DFT results

Mg at the Σ5 (001) twist grain boundary in fcc Ir, one solute atom per 0.74 nm² by GGA-PBEsol (remark: only its sign in r2SCAN was checked against measurements) → effect of solute on work of separation, per solute atom, Rice-Wang (positive = cohesion-enhancing, negative = embrittling), ground-state solute site on either fracture surface -0.79 eV
Cl on the Ru site at the coincidence interface between RuAl(110) and O-terminated α-quartz SiO2(0001), one solute per 1.26 nm² of interface, lattice-matched at 10:6 surface cells with a 0° twist, mismatch strain of 1.1% and -1% taken up by SiO2 by RPBE (remark: the same calculation in r2SCAN missed its lab check; an idealized interface, with no sites tried inside the SiO2; the partner has distorted; the host has moments that may be an artifact; the interface was relaxed in a higher electronic state; the conductor would break within itself first; the fracture surfaces are metastable; the bare oxygen-rich face may have a lower form) → Rice-Wang embrittlement energy per solute atom, signed negative for embrittlers and positive for cohesion enhancers, solute ending up on the RuAl fracture surface -0.25 eV
S-segregated Ir(111)/wz-AlN(000-1) coincidence interface, N-terminated, one solute per 0.77 nm² of interface, lattice-matched at 4:3 surface cells with a 30° twist, mismatch strain of 1% and 1% taken up by AlN by RPBE (remark: the same calculation in r2SCAN missed its lab check; an idealized interface, with no sites tried inside the AlN; the fracture surfaces are metastable; includes a transfer of charge that parted faces wouldn't have) → Rice-Wang embrittlement energy per solute atom, signed negative for embrittlers and positive for cohesion enhancers, solute ending up on the AlN fracture surface -1.67 eV
interstitial N at the metastable form of the coincidence interface of NiAl(110) with N-terminated wurtzite AlN(000-1), one solute per 0.93 nm² of interface, lattice-matched at 8:11 surface cells with a 12.4° twist, mismatch strain of 3.7% and -2.7% taken up by AlN by GGA-PBEsol (remark: the same calculation in r2SCAN missed its lab check; an idealized interface, with no sites tried inside the AlN; the clean interface may be only metastable; may depend strongly on the coverage; the conductor would break within itself first; the fracture surfaces are metastable) → Rice-Wang embrittlement energy per solute atom, signed negative for embrittlers and positive for cohesion enhancers, solute ending up on the NiAl fracture surface -0.82 eV